First-principles data

- bare Mo(110) versus hydroxylated monoclinic ZrO2(-111), with 4.5 bridging OH per nm², initial uptake of bis(cyclopentadienyl)dihydridomolybdenum with no inhibitor, precursor at 10 Pa: transition-state theory on rev-vdW-DF2//r²SCAN+rVV10 (no better than guessing on published processes) (remark: this method missed its lab check on sticking probabilities; first steps on ideal surfaces, not a film's selectivity; this approach missed its lab check on selectivity; uptake on Mo(110) may be too high) log10 of the uptake rate ratio of Mo(110) to ZrO₂ at 150 °C 12.9, log10 of the uptake rate ratio of Mo(110) to ZrO₂ at 250 °C 11.4, log10 of the uptake rate ratio of Mo(110) to ZrO₂ at 350 °C 10.3
- GaEt3 adsorbed on chlorinated monoclinic HfO2(-111), with 2.3 terminal Cl and 6.9 bridging Cl per nm², not dissociated, surface concentration 0.76E14 cm-2: rev-vdW-DF2//r²SCAN+rVV10 (remark: not checked against measurements) E_slab+ads − E_slab − E_ads,free -0.63 eV